r²SCAN run on SrLaPd2Ge4 in Amm2 finished: stiffness coefficient c44 = 39.2 GPa, stiffness coefficient c55 = 46.6 GPa, stiffness coefficient c66 = 34.1 GPa
r²SCAN run on ZrTa5C5 in C2/m, #12 finished: optical absorption per unit volume of a small spherical particle in water between 400 and 700 nm = 14 μm²/μm³, optical absorption per unit volume of a small spherical particle in water between 700 and 1350 nm = 5.8 μm²/μm³
r²SCAN run on Ti4Nb2Ge3C3 in C2/c, #15 finished: partial DOS of Ti 3d states at E_F per eV and Ti atom = 0.64, partial DOS of Nb 4d states at E_F per eV and Nb atom = 0.66, partial DOS of Ge 4s states at E_F per eV and Ge atom = 0.020, partial DOS of Ge 4p states at E_F per eV and Ge atom = 0.22, partial DOS of C 2p states at E_F per eV and C atom = 0.060
r²SCAN run on HfCrFe in Imma, #74 finished: EFG tensor eigenvalue V_zz for Hf = 2.69 ×10²¹ V/m², asymmetry parameter η of the Hf EFG tensor = 0.54, magnitude of the Hf quadrupole coupling constant = 219 MHz, highest NQR transition frequency for Hf = 45.5 MHz, EFG tensor eigenvalue V_zz for Cr = -2.90 ×10²¹ V/m², asymmetry parameter η of the Cr EFG tensor = 0.08
r²SCAN run on Sr2MgWN4 in Pmmn, #59 finished: atomic volume = 16.2 Å3/atom
r2SCAN+rVV10 run on C14H14CuN8O12 in P-1 finished: atomic volume = 9.4 Å3/atom
r2SCAN+rVV10 run on Ni2AsTe2 in P63/mmc, #194 (remark: metallic, and in good metals electrons carry most of the heat) finished: ratio of bulk modulus to shear modulus = 2.86, v_l = 2.88 km s⁻¹, transverse acoustic velocity = 1.41 km s⁻¹, average acoustic velocity = 1.58 km s⁻¹, T_D = 174 K, minimum phonon thermal conductivity = 0.43 W/m·K
r2SCAN+rVV10 run on K2SrThSe4 in P2/m, #10 finished: electron m* (∥ b) = 0.53 m₀, [101]-direction electron mass = 0.69 m₀, effective electron mass at 2° to the [10−1] direction = 3.4 m₀